1. adsorbate-free β-Si3N4(0001), surface N atom (bonded to H and 2 Si; 0.3 Å below the adsorbate-free surface's top heavy atom) beside reacted SiMe3Cl (split into C3H8Si (on N and Si), H (on N) and Cl (on Si)), surface coverage 0.67 nm⁻²: r2SCAN on r2SCAN+rVV10 geometries (remark: the surface is metastable, as it has a lower form; other products may be lower) N Bader charge (ground state) -1.97 e, Bader charge of N with the core hole (hole charge included) -1.56 e